Compound & Space group & Case & expt. & Theory & Remark & Result \\
\hline
ordered Mg$_{0.5}$Zn$_{0.5}$Se & P6$_{3}$mc, no. 186 & ordered, space group P3m1, 50% unlike pairs & - & GGA-PBE & - & crystal density 4.079 g/cc; average nearest-neighbor distance ⟨d$_{NN}$⟩ 2.509 angstrom \\
GaAlNP & Pmm2, no. 25 & under biaxial strain of +1% in the (010) plane, other dimensions fixed & - & MACE-MPA-0 (machine-learned potential) & - & elastic strain energy 2.356 meV/atom; average of the two in-plane principal stresses (tension taken as positive) 2.429 GPa \\
WN & P-6m2, no. 187 & lattice parameters set to TaN values & - & GGA-PBEsol & - & Θ$_{D}$ (elastic) 455.2 K \\
HfVNb2Si8 & Imm2 & - & - & MACE-MPA-0 (machine-learned potential) & - & mean atomic volume 15 Å³ per atom \\
CuSeO$_{4}$ & Cmcm, no. 63 & [100] axis strained by +1.5%, remaining dimensions unchanged & - & GGA-PBEsol & - & average nearest-neighbor distance ⟨d$_{NN}$⟩ 1.722 angstrom; shortest O–neighbor distance in the first coordination shell 1.664 angstrom; longest O–neighbour distance in the first coordination sphere 1.704 angstrom \\
Hf$_{3}$NbO$_{8}$ & P-4m2, no. 115 & -1.6% (110) biaxial strain & - & PET-MAD-S 1.6 (machine-learned potential) & - & mean atomic volume 11 Å³ per atom \\
Ba$_{2}$Zr$_{2}$Ti$_{3}$O$_{12}$ & R-3, no. 148 & - & - & SevenNet-l3i5+D3(BJ) (machine-learned potential) & - & G$_{VRH}$ 59.00 GPa; Hill-averaged Young's modulus 151.7 GPa; single-crystal elastic constant C11 248.2 GPa; single-crystal elastic constant C12 105.8 GPa; single-crystal elastic constant C13 72.22 GPa; single-crystal elastic constant C33 131.9 GPa \\
Cd2SeTe & P3m1 & - & - & Stillinger-Weber (force field) & without LO-TO splitting & highest optical phonon frequency at Γ 242 1/cm \\
Zn2SeTe & P3m1 & -1.5% biaxial strain in the (11-20) plane, other dimensions held & unstrained ZnSe0.5Te0.5 (alloy, F-43m): band gap = 2.3 eV & HSE & - & theoretical E$_{gap}$ 1.3 eV \\
ZrSe$_{2}$ & - & 2D form, +6% in-plane uniaxial strain perpendicular to the shortest lattice vector, other dimensions fixed & - & PET-MAD-S 1.6+D3(BJ) (machine-learned potential) & - & elastic strain energy 30.54 meV/atom; uniaxial stress (tension positive) 3.774 N/m \\
Be2LuN2Cl & P-6m2 & - & - & GGA-PBEsol & - & theoretical E$_{g}$^dir 1.548 eV \\
ordered AlP$_{0.5}$As$_{0.5}$ & P-4m2, no. 115 & - & - & DFT-LDA & - & Θ$_{D}$ (elastic) 449.9 K \\
MnTe$_{2}$ & Pa-3, no. 205 & +3% (110) biaxial strain & unstrained MnTe2 (cubic, Pa-3): ordered moment = 5 μB (for Mn, 4.2 K) & GGA-PBE & - & electronic DOS in a window of about ±0.4 eV centered on the Fermi energy 0.691 states/eV per atom; spin polarization around the Fermi energy -15.09 %; largest local spin magnetic moment μ$_{spin}$ 3.495 μB; average of the two in-plane principal stresses (tension taken as positive) 2.472 GPa \\
NiIrZnSi & F-43m & at 6 GPa & - & SCAN & - & mean atomic volume 12 Å³ per atom \\
HfCrCN & P3m1 & on the lattice of HfMoCN & - & revPBE & doubtful & theoretical E$_{gap}$ 0.0 eV \\
SnGe$_{3}$Si$_{8}$ & P3m1, no. 156 & - & - & B3LYP & doubtful: the step to a band edge, which was taken from another method's bands, may not hold here & theoretical E$_{gap}$ 1.2 eV \\
In4Se3S & Cm & - & - & PET-MAD-S 1.6+D3(BJ) (machine-learned potential) & - & mean atomic volume 29 Å³ per atom \\
Co$_{2}$NiNb$_{2}$O$_{8}$ & C2/c, no. 15 & - & - & PBE+U & - & mean atomic volume 11 Å³ per atom \\
ZrSnO$_{4}$ & Cmmm, no. 65 & -1% (010) biaxial strain & - & GGA-PBEsol & - & mean atomic volume 12 Å³ per atom \\
CdZnTe2 & R3m & -2.25% biaxial strain in the (0001) plane & - & MACE-MPA-0 (machine-learned potential) & - & minimum optical phonon frequency ω$_{min}$ at the Γ point (imaginary modes negative) 31.42 1/cm \\
NiRu$_{2}$Zn & P4/mmm, no. 123 & - & - & revPBE & - & formation energy 0.1 eV per atom \\
ordered BaHf$_{0.5}$Zr$_{0.5}$O$_{3}$ & P4/mmm, no. 123 & - & - & GGA-PBE & - & theoretical E$_{gap}$ 3.3 eV \\
Ba$_{2}$CaWO$_{6}$ & I4/m, no. 87 & under biaxial strain of +2.4% in the (110) plane, other dimensions fixed & - & GGA-PBE & doubtful & directionally averaged hole effective mass (harmonic mean) 2.501 m0 \\
MoSi2-type Hf2Cu & I4/mmm & - & - & AM05 & - & electronic DOS in a window of about ±0.2 eV centered on the Fermi energy 0.488 states/eV per atom; Fermi velocity averaged over the Fermi surface 4.250 10⁵ m/s \\